Calculated properties

## ordered Hf0.5Zr0.5O2 (space group Pc, No. 7), Ga–W defect pair (Ga(Hf)–W(Hf)), polar orthorhombic phase, Hf and Zr in alternate (001) planes, charge 0, spin 1/2, about C1 symmetry, nucleus: W with 7 O at 1.89 to 2.28 Å, part of the defect and with the most spin
HSE results
remark: transition-metal guests' couplings missed their lab check; the orbital term is left out, and may be large; the isotropic part lacks core polarization; in a test radical the isotropic part was over 25% off the all-electron value
anisotropic ¹⁸³W hyperfine coupling constant b (A∥ = a + 2b): -35.6 MHz

## wurtzite gallium(III) nitride, W at the Ga position (W(Ga)), charge +2, spin 1/2, about Cs symmetry, nucleus: W with 4 N at 1.91 to 1.94 Å, part of the defect and with the most spin
HSE results
remark: transition-metal guests' couplings missed their lab check; the orbital term is left out, and may be large; the isotropic part lacks core polarization; in a test radical the isotropic part was over 25% off the all-electron value
anisotropic ¹⁸³W hyperfine coupling constant b (A∥ = a + 2b): 28.2 MHz

## sapphire (aluminium oxide), W in an interstitial position (W(i)), charge +2, spin 1, about S6 symmetry, nucleus: W with 6 O at 2.08 Å and 2 Al at 2.31 Å, part of the defect and with the most spin
HSE results
remark: transition-metal guests' couplings missed their lab check; the orbital term is left out, and may be large; the isotropic part lacks core polarization; in a test radical the isotropic part was over 25% off the all-electron value
anisotropic ¹⁸³W hyperfine coupling constant b (A∥ = a + 2b): -10.0 MHz

## tetragonal strontium titanium oxide (space group I4/mcm, No. 140), W at the Ti position (W(Ti)), charge +1, spin 1/2, about C1 symmetry, nucleus: W with 6 O at 1.88 to 1.97 Å, part of the defect and with the most spin
DD-PBE0 on HSE06 geometries results
remark: transition-metal guests' couplings missed their lab check; some of the distortion may be the host's own; the orbital term is left out, and may be large; the isotropic part lacks core polarization
anisotropic ¹⁸³W hyperfine coupling constant b (A∥ = a + 2b): -17.5 MHz

## IGZO (InGaZnO4) (space group P2/m, No. 10), W–Zn defect pair (W(In)–Zn(Ga)), Ga and Zn ordered in rows, charge 0, spin 1, on the In site with 6 O at a mean 2.19 Å, about Cs symmetry, nucleus: W with 6 O at 2.02 to 2.14 Å, part of the defect and with the most spin
r²SCAN on HSE06 geometries results
remark: transition-metal guests' couplings missed their lab check; sensitive to the k-mesh; rough, as it's sensitive to the k-mesh; the orbital term is left out, and may be large; the isotropic part lacks core polarization; in a test radical the isotropic part was over 25% off the all-electron value
anisotropic ¹⁸³W hyperfine coupling constant b (A∥ = a + 2b): 13.8 MHz

## monoclinic HfO2 (space group P21/c), W on Hf's site next to interstitial H, charge 0, spin 1/2, about C1 symmetry, nucleus: W with 1 H at 1.64 Å and 7 O at 2.01 to 2.23 Å, part of the defect and with the most spin
DD-PBE0 on HSE06 geometries results
remark: transition-metal guests' couplings missed their lab check; the orbital term is left out, and may be large; the isotropic part lacks core polarization
anisotropic ¹⁸³W hyperfine coupling constant b (A∥ = a + 2b): -32.8 MHz